Crystal  Space group  System  Theory  Remark  ΔE_sub [eV]
orthorhombic Mg₂GeSiN₄  Pmn2₁  bismuth-on-silicon substitution, 1 in 4  DFT (PBEsol)  -  6.24
trigonal Ca₃YAl₈  P3m1  scandium-on-calcium substitution (next to 12 Al and 4 Ca), 1 in 9  MACE-MPA-0 (machine-learned potential)  -  -0.14
rhombohedral In₅Te₂Se₂S  R3m  iodine-on-sulfur substitution, 1 in 4  PET-OMat-S (machine-learned potential)  -  0.17
rhombohedral Y₂ScInN₄  R3m  silicon-on-indium substitution, 1 in 4  PET-MAD-S 1.6+D3(BJ) (machine-learned potential)  -  -0.14
cubic MgZrPtPd  F4̄3m  copper-on-magnesium substitution, 1 in 8  DFT (r2SCAN)  -  1.00
trigonal GeSb₄Te₇  -  palladium-on-germanium substitution, 1 in 4  hybrid DFT (HSE06)  doubtful: it includes the strain energy of another functional's geometry  -0.10
BeZnSe2  P-4m2  S substituting for Se, 1 in 16  hybrid DFT (HSE06)  doubtful: it includes the strain energy of another functional's geometry  -0.23
stannite Cu₂CdGeSe₄  -  mercury-on-cadmium substitution, 1 in 5  DFT (PBEsol)  -  0.66
cubic LaPdSi  P2₁3  strontium-on-lanthanum substitution, 1 in 8  hybrid DFT (HSE06)  -  0.87
orthorhombic B₈N₃P₄As  Pmm2  germanium-on-boron substitution (site 1 of 6), 1 in 32  DFT (r2SCAN)  -  2.84
Sr2Mn2OSe2F2  I4/mmm  As substituting for Se, 1 in 8  DFT (PBEsol)  -  1.10
Ti4Ga5Sn  P4/m  Ge substituting for Ga (next to 5 Ga, 1 Sn and 6 Ti), 1 in 15  DFT (PBEsol)  -  0.03
Pb2CdSnTe4  P4mm  Cl substituting for Te (next to 1 Cd, 1 Pb and 4 Sn), 1 in 16  DFT (PBEsol)  -  -0.52
trigonal Mg₂Al₂Se₅  P3̄m1  indium-on-aluminum substitution, 1 in 8  r²SCAN+D3(BJ)  -  0.81
hexagonal La₂CrAl₃  P6₃/mmc  manganese-on-chromium substitution, 1 in 6  r²SCAN+rVV10  -  -0.44
hexagonal Nb₃Se₄  P6₃/m  phosphorus-on-selenium substitution (6-fold site), 1 in 24  SOGGA11  doubtful: it includes the strain energy of another functional's geometry  0.04
D022 NbAl₃  I4/mmm  cobalt-on-aluminum substitution (site 2 of 2), 1 in 27  r²SCAN+rVV10  -  1.23
hexagonal AuInSn  P6₃mc  zinc-on-gold substitution, 1 in 8  DFT (r2SCAN)  -  0.61
orthorhombic Si₄CGe₃  Pmm2  boron-on-carbon substitution, 1 in 4  DFT (PBEsol)  -  -0.59
TaNbWMo  Cmm2  Zr substituting for Ta, 1 in 9  hybrid DFT (HSE06)  -  0.94
monoclinic Sr₃Cu₂Ga₇  C2/m  zinc-on-copper substitution, 1 in 6  DFT (PBEsol)  -  0.01
RbKAg2Te2  P-3m1  Pb substituting for Ag, 1 in 8  DFT (LDA)  doubtful: it includes the strain energy of another functional's geometry  1.38
tetragonal Zr₂Ag₃  I4/mmm  scandium-on-zirconium substitution, 1 in 10  DFT (PBEsol)  -  -0.21
orthorhombic Rh₂Si  Pnma  tin-on-silicon substitution, 1 in 8  SG4  doubtful: it includes the strain energy of another functional's geometry  1.75